First-principles data

At the r2SCAN level, Cu18BeO (R3m) shows a calculated density of 8.45 g/cc, an energy relative to competing phases of 75 meV atom⁻¹, an atomisation energy per atom of 4.06 eV per atom and a density of states at the Fermi level of 0.26 per eV per atom. According to r2SCAN, Tl4Nb4O13 (F-43m) has a calculated density of 7.73 g/cc, an energy relative to competing phases of 45 meV atom⁻¹, an atomisation energy per atom of 5.58 eV per atom and a density of states at the Fermi level of 0.03 per eV per atom. At the r²SCAN+rVV10 level, Bi2S3 (P21/c) shows a calculated density of 6.68 g/cc, an energy relative to competing phases of 98 meV atom⁻¹ and an atomisation energy per atom of 3.22 eV per atom. Experiment gives Bi2S3 (Pnma) a density of 7 g/cm³ and a cohesive energy of 1393.7 kJ/mol (298 K, enthalpy of atomisation at 298.15 K). According to LDA, Sr2TiGeO6 (P4/mmm) has a calculated density of 5.88 g/cc. At the r²SCAN+U level, Mn2InSbO6 (R3) shows a calculated density of 6.16 g/cc and an energy relative to competing phases of 17 meV atom⁻¹. According to PBEsol, Pd3Au2Hg2Cd4 (Cmmm) has a calculated density of 13.15 g/cc and a density of states at the Fermi level of 0.34 per eV per atom. At the r2SCAN level, Mg9HgAl4Se16 (C2) shows a calculated density of 3.80 g/cc and an atomisation energy per atom of 3.58 eV per atom. According to r2SCAN, Ac2ThV2N6 (I4/mmm) has a calculated density of 9.24 g/cc, an atomisation energy per atom of 6.18 eV per atom and a density of states at the Fermi level of 0.386 per eV per atom. According to r2SCAN, A-site-ordered perovskite NaCu3Ru4O12 has a calculated density of 6.69 g/cc, an energy relative to competing phases of -6 meV atom⁻¹, an atomisation energy per atom of 4.73 eV per atom and a density of states at the Fermi level of 0.25 per eV per atom. According to r2SCAN, rhombohedral ErOF has a calculated density of 8.91 g/cc and an energy relative to competing phases of -23 meV atom⁻¹. When ErOF (phase not stated) is measured, the density is 8.65 g/cm³. According to r2SCAN, Pd3PbSnGe (Pnma) has a calculated density of 10.33 g/cc, an energy relative to competing phases of 64 meV atom⁻¹, an atomisation energy per atom of 4.06 eV per atom and a density of states at the Fermi level of 0.33 per eV per atom. At the r²SCAN+rVV10 level, Cu2CdGeTeS3 (Cm) shows a calculated density of 5.18 g/cc, an energy relative to competing phases of 40 meV atom⁻¹ and an atomisation energy per atom of 3.57 eV per atom.